First-principles data

[SevenNet-0 (machine-learned potential)] L12 CrPt3 [Pm-3m], chromium-site tin, 1/8 substitution: substitution energy = -0.3 eV
[r²SCAN+SOC] tetragonal Au1 Ca2 N1 Pt1 [P4/mmm], nitrogen-site sulfur, 1/8 substitution (remark: doubtful: it includes the strain energy of another functional's geometry): substitution energy = -0.2 eV
[HSE06] monoclinic Cd5 Se1 Te5 Zn1 [Cm], tellurium-site antimony (site 1 of 5), 1/15 substitution (remark: doubtful: it includes the strain energy of another functional's geometry): substitution energy = 2.1 eV
[PET-OMAD-S (machine-learned potential)] In2PSb [Pm], Cd substituting for In (site 4 of 6), 1 in 12: substitution energy = 0.5 eV
[PBEsol+D3(BJ)] BaCF [C2/m], N substituting for C, 1 in 8 (remark: doubtful: it includes the strain energy of another functional's geometry): substitution energy = -1.8 eV
[r²SCAN] cubic Cu1 Mg1 Pt1 Sc1 [F-43m], platinum-site nickel, 1/8 substitution: substitution energy = 1.9 eV
[MS1] stannite-type Cu2HgSiTe4, copper-site lead, 1/10 substitution (remark: doubtful: it includes the strain energy of another functional's geometry): substitution energy = 1.4 eV
[MACE-MPA-0 (machine-learned potential)] monoclinic Ca1 Cu8 Zn4 [C2/m], zinc-site mercury, 1/8 substitution: substitution energy = 0.7 eV
[HSE06] orthorhombic Co2 Pt1 Y5 [Fmmm], cobalt-site iron, 1/8 substitution: substitution energy = 1.3 eV
[HSE06] rhombohedral Al8 C3 N4 [R-3m], nitrogen-site sulfur (site 2 of 2), 1/12 substitution (remark: doubtful: it includes the strain energy of another functional's geometry): substitution energy = 2.3 eV
[r²SCAN+rVV10] defect chalcopyrite MnGa2Se4, manganese-site silver, 1/5 substitution: substitution energy = 2.2 eV
[HSE06] triclinic In6 Mg1 Zr5 [P-1], zirconium-site hafnium (next to 8 In, 1 Mg and 3 Zr), 1/10 substitution: substitution energy = 0.4 eV
[rSCAN] cubic antiperovskite Ca3GeO [Pm-3m], calcium-site scandium, 1/24 substitution (remark: doubtful: it includes the strain energy of another functional's geometry): substitution energy = 0.5 eV
[r²SCAN+rVV10] orthorhombic Al1 Mg14 Zr1 [Amm2], magnesium-site lead (site 5 of 7), 1/28 substitution: substitution energy = -0.2 eV
[optB88-vdW] tetragonal Pb2 S1 Se1 [P4mm], sulfur-site chlorine, 1/8 substitution (remark: doubtful: it includes the strain energy of another functional's geometry): substitution energy = -0.7 eV
[LDA] V3GaC2 [P63/mmc], Ge substituting for Ga, 1 in 8 (remark: doubtful: it includes the strain energy of another functional's geometry): substitution energy = 0.2 eV
[PBEsol] GeSiO4 [Cmmm], As substituting for O (next to 2 Ge and 1 Si), 1 in 32: substitution energy = 9.5 eV
[rMS-RPBEl] orthorhombic C1 V3 [Cmcm], carbon-site sulfur, 1/6 substitution (remark: doubtful: it includes the strain energy of another functional's geometry): substitution energy = -0.3 eV
[PBEsol] monoclinic C4 Hf5 N1 [C2/m], hafnium-site molybdenum (site 1 of 3), 1/15 substitution: substitution energy = 2.8 eV
[PET-OMat-S (machine-learned potential)] monoclinic Ge1 Si3 W2 [P2_1/m], germanium-site arsenic, 1/4 substitution: substitution energy = 0.4 eV
[PBEsol] cubic Ga1 Ir2 Ni1 [Fm-3m], iridium-site platinum, 1/16 substitution: substitution energy = -0.4 eV
[r²SCAN] tetragonal S1 Sc1 Zr1 [P4/nmm], scandium-site molybdenum, 1/8 substitution: substitution energy = 3.2 eV
[PET-OMat-S (machine-learned potential)] B20 NiSi [P213], Be substituting for Si, 1 in 16: substitution energy = -1.0 eV
[SevenNet-l3i5 (machine-learned potential)] BaBiO3 [R3], Se substituting for Bi (site 2 of 2), 1 in 8: substitution energy = 0.6 eV
[HSE06] Hf3Ti2Ge3 [P63/mcm], Bi substituting for Ge, 1 in 12: substitution energy = 1.9 eV
[rVV10] 6R-TaS2 [R3m], tantalum-site lutetium (site 1 of 2), 1/8 substitution: substitution energy = -1.4 eV
[PBEsol] trigonal Al1 Ni1 Sc1 [P31m], aluminum-site gallium, 1/9 substitution: substitution energy = -0.1 eV
[r²SCAN+SOC] tetragonal Ge1 Hf2 [I4/mcm], germanium-site vanadium, 1/8 substitution (remark: doubtful: it includes the strain energy of another functional's geometry): substitution energy = 3.3 eV
[r²SCAN] monoclinic Cd1 Mg2 Se2 Te1 [Cm], cadmium-site thallium, 1/6 substitution: substitution energy = 1.4 eV
[SevenNet-0 (machine-learned potential)] CsCl-type TiRu, ruthenium-site iron, 1/16 substitution: substitution energy = 0.8 eV
[r²SCAN] monoclinic Ba1 Se4 Sr1 Ti1 [P2_1/m], titanium-site aluminum, 1/4 substitution (remark: doubtful): substitution energy = 1.8 eV
[PBEsol] RbSr2O6I [R-3], Se substituting for I, 1 in 4: substitution energy = 1.0 eV